Simulation summary

RPBE on r2SCAN+rVV10 geometries run on slab of hexagonal wurtzite Zn₀.₆₇Mg₀.₃₃O(0001) in contact on both sides with the Ti-terminated surface of short-circuited TiB₂(0001) electrodes, 8 cation monolayers, ordered supercell with zigzag chains of the less abundant cation, AlB₂-type TiB₂ strained to match the film in-plane, single-domain (remark: the same calculation in HSE06 missed its lab check; the electrode is strained by up to 7.3%; an interface reacted; carriers spilled into the film in r2SCAN+rVV10, so barriers and fields reflect a pinned band edge, not the interface) finished: Φ_n (P pointing away from the interface) = -1.18 eV, electron barrier Φ_e at the interface with positive bound polarization charge = 0.33 eV, hole Schottky barrier height with polarization pointing away from the interface = 2.98 eV, hole SBH at the interface on the head side of the polarization vector = 1.47 eV
HSE06 band edges on the r2SCAN+rVV10 line-up run on short-circuited Pt/KNbO₃/Pt heterostructure (tetragonal P4mm film, all layers (001)-oriented), 16 cation planes from NbO₂ at the bottom to KO at the top, Pt (fcc) strained to the film's in-plane cell, sharp-interface monodomain model, P directed bottom to top after flipping spontaneously (remark: this method missed its lab check; a band edge is near the Fermi level in r2SCAN+rVV10, so carriers may spill into the film) finished: Φ_n (P pointing away from the interface) = 0.26 eV, electron barrier Φ_e at the interface with positive bound polarization charge = 0.34 eV, hole Schottky barrier height with polarization pointing away from the interface = 2.65 eV, hole SBH at the interface on the head side of the polarization vector = 2.58 eV
LDA on r2SCAN+rVV10 geometries run on shorted MIM capacitor with a wurtzite Al₀.₆₇Sc₀.₃₃N(0001) dielectric and Pt(111) electrodes, 8 cation planes thick, ordered alloy with zigzag chains of the rarer cation, fcc Pt strained to fit the film, abrupt single-domain model, with Hf in place of all the outermost cations at its top interface, polarized toward the top interface (remark: the same calculation in HSE06 missed its lab check) finished: Φ_n (P pointing away from the interface) = 1.26 eV, electron barrier Φ_e at the interface with positive bound polarization charge = 0.70 eV, hole Schottky barrier height with polarization pointing away from the interface = 1.24 eV, hole SBH at the interface on the head side of the polarization vector = 1.79 eV
HSE06 band edges on the r2SCAN+rVV10 line-up run on shorted MIM capacitor with a wurtzite Al₀.₆₇Sc₀.₃₃N(0001) dielectric and Mo(110) electrodes, 8 cation planes thick, ordered alloy with zigzag chains of the rarer cation, bcc Mo strained to fit the film, abrupt single-domain model, with 1/3 N removed for each outermost cation at its top interface, polarized toward the top interface (remark: this method missed its lab check) finished: Φ_n (P pointing away from the interface) = 1.42 eV, electron barrier Φ_e at the interface with positive bound polarization charge = 1.36 eV, hole Schottky barrier height with polarization pointing away from the interface = 2.81 eV, hole SBH at the interface on the head side of the polarization vector = 2.86 eV
PBEsol on r2SCAN+rVV10 geometries run on shorted capacitor of monoclinic (P21/c) Hf0.5Zr0.5O2 (001) between RuAl(110) electrodes, 8 cation planes thick, ordered alloy, clamped to the polar phase's lattice, twofold axis a along the polar phase's long axis, CsCl-type RuAl strained to fit the film, abrupt single-domain model (remark: the same calculation in HSE06 missed its lab check) finished: electron injection barrier (average of top and bottom contacts) = 1.05 eV, mean Schottky barrier for holes at the two interfaces = 2.75 eV
PBEsol with a finer k-mesh on r2SCAN+rVV10 geometries run on a shorted capacitor of polar (Pca21) Hf0.5Zr0.5O2 (001) between Mo(110) electrodes, 8 cation planes thick, ordered alloy, bcc Mo strained to fit the film, abrupt single-domain model, polarization counted from cubic fluorite, with Pt in place of the metal of the electrode's first plane at its top interface, polarized toward the top interface (remark: the same calculation in HSE06 missed its lab check; an electrode reconstructed) finished: Φ_n (P pointing away from the interface) = 1.56 eV, electron barrier Φ_e at the interface with positive bound polarization charge = 2.88 eV, hole Schottky barrier height with polarization pointing away from the interface = 2.53 eV, hole SBH at the interface on the head side of the polarization vector = 1.22 eV
LDA on r2SCAN+rVV10 geometries run on a shorted capacitor of polar (Pca21) HfO2 (001) between Ti-ended TiN(111) electrodes, 8 cation planes thick, rock-salt TiN strained to fit the film, abrupt single-domain model, polarization counted from cubic fluorite, with 1/2 O added for each outermost cation at its top interface, polarized away from the top interface (remark: the same calculation in HSE06 missed its lab check) finished: Φ_n (P pointing away from the interface) = 0.79 eV, electron barrier Φ_e at the interface with positive bound polarization charge = 1.10 eV, hole Schottky barrier height with polarization pointing away from the interface = 3.53 eV, hole SBH at the interface on the head side of the polarization vector = 3.21 eV
TASK on r2SCAN+rVV10 geometries run on ferroelectric orthorhombic (Pca2_1) Hf₀.₅Zr₀.₅O₂(001) sandwiched between short-circuited Nb(001) electrodes, t_FE = 8 cation layers, cation-ordered, Nb (bcc) strained to the FE, abrupt interfaces, single domain, P referenced to Fm-3m fluorite (remark: the same calculation in HSE06 missed its lab check) finished: Φ_n (P pointing away from the interface) = 1.65 eV, electron barrier Φ_e at the interface with positive bound polarization charge = 1.31 eV, hole Schottky barrier height with polarization pointing away from the interface = 3.68 eV, hole SBH at the interface on the head side of the polarization vector = 4.03 eV